Compound & Space group & System & Method & Remark & Result \\
\hline
β-N₄Si₃ & #176 & Cᵢ center, M_tot = 1 μ_B at q = +3, M_tot = 0 μ_B at q = +2, metastable state at q = +2 & DFT-HSE06 & such energies were too low in their lab check & vertical optical emission energy, conduction band to defect, charge +3 before capture 3.60 eV; Franck-Condon photoionization energy for hole release from charge +3 2.16 eV \\
bare Co(0001) surface & - & ordered monolayer of the sulfonic acid C12H26O3S (R-SO3H → RSO3* + ½ H2, R = dodecyl), surface density 3.81 molecules per nm², 1 in each cell & r2SCAN+rVV10 on rev-vdW-DF2 geometries & not checked against measurements & energy of reaction per attached molecule starting from the unfunctionalised substrate and the gas (negative if downhill) -2.32 eV; substrate work function before coating 5.12 eV \\
baddeleyite-type HfO₂ & - & Moᵢ center, M_tot = 1 μ_B at q = +3, M_tot = 2 μ_B at q = +2, metastable state at q = +2 & DFT-HSE06 & a lower electronic state was found; the host also self-traps holes; such values missed their lab check & emission bandwidth at 0 K for hole capture by a center of charge +2 0.43 eV \\
cubic Rh & #225 & freestanding 0.95 nm thick membrane with (100) surface orientation, made, number of atomic layers: 5, T: 300 K, transport axis: [011] & RPBE on rescaled r2SCAN geometries & not checked against measurements & width-normalised ballistic conductance for a chemical potential shift of -0.2 eV 22.9 G₀/nm; width-normalised ballistic conductance for a chemical potential shift of -0.1 eV 21.9 G₀/nm; width-normalised ballistic conductance for a chemical potential shift of +0.1 eV 22.9 G₀/nm; width-normalised ballistic conductance for a chemical potential shift of +0.2 eV 23.0 G₀/nm \\
orthorhombic ordered Hf₀.₅Zr₀.₅O₂ & #65 & Asᵢ center & DFT-HSE06 & - & shortest As–O separation, defect charge +5 1.77 Å; shortest As–O separation, defect charge -1 2.03 Å; shortest As–Hf separation, defect charge -3 2.57 Å; shortest As–Hf separation, defect charge -4 2.56 Å; shortest As–Hf separation, defect charge -5 2.52 Å \\
alpha-quartz O₂Si & #154 & N_O-C_Si pair, charge 0, spin 1/2, about C1 symmetry, nucleus: Si with 4 O at 1.61 to 1.64 Å, 3.62 Å from the atom with the most spin & DD-PBE0 on HSE06 geometries & - & site spin magnetisation (Voronoi-cell integration) 0.002 electrons \\
a-GaZnO (Ga:Zn = 1:2) & - & O atom (bonded to 1 Ga and 2 Zn at 1.83 to 2.01 Å), sample 2, generated by quenching, no defect introduced & r2SCAN with semicore states & such values missed their lab check; a learned potential made the glass & C_Q (e²qQ/h) of ¹⁷O 3.92 MHz \\
one additional Ga atom in an H-free amorphous SiOC network with 9% C & - & q = +2, midgap Fermi level, mean over the most stable site in each supercell & PBEsol on r2SCAN geometries & not checked against measurements; the glass is a bond-switching model; charge or spin leaves the guest in some cells & solution energy referenced to bulk Ga 3.31 eV; dissolution energy with respect to a free Ga atom 0.24 eV \\
a shorted capacitor of wurtzite AlN (0001) between Mo(110) electrodes & - & 8 cation planes thick, bcc Mo strained to fit the film, abrupt single-domain model & RPBE on r2SCAN+rVV10 geometries & the same calculation in HSE06 missed its lab check & conduction-band offset from the electrode Fermi level (P away from the interface) 1.93 eV; n-type SBH (polarization into the interface) 2.54 eV; Φp (P pointing away from the interface) 2.43 eV; Φp (P pointing toward the interface) 1.82 eV \\
gadolinium-doped wurtzite Al₀.₆₇Sc₀.₃₃N (16.7% of cation sites) & - & zero stress, single Al₂₄Sc₁₆Gd₈N₄₈ SQS, monodomain state & DFT-r2SCAN & not checked against measurements & elastic tensor component C11 248 GPa; elastic tensor component C12 140 GPa; elastic tensor component C13 125 GPa; elastic tensor component C33 180 GPa; elastic tensor component C44 88 GPa \\
gas-phase reaction Ga(SH)3 → Ga(SH)2 + SH & - & - & a collision-limit estimate on ωB97M(2)//PBE0-D3(BJ) & not checked against measurements & upper-bound log10 k(p→∞) at 200 °C, with k in s⁻¹ -19.7; upper-bound log10 k(p→∞) at 300 °C, with k in s⁻¹ -13.2; upper-bound log10 k(p→∞) at 400 °C, with k in s⁻¹ -8.6 \\
Si(111), with one H on each top Si atom & - & etch step (*Si)Ge(OH)3 + HF(g) → *SiH + GeF(OH)3(g) (HF breaking the last Ge-Si back bond), 1.15 nm² cell & r2SCAN+rVV10 & its k-points omit Γ, so the gap may be too wide & lowest unoccupied energy level of the slab relative to vacuum after the reaction step and removal of any gaseous product -3.62 eV \\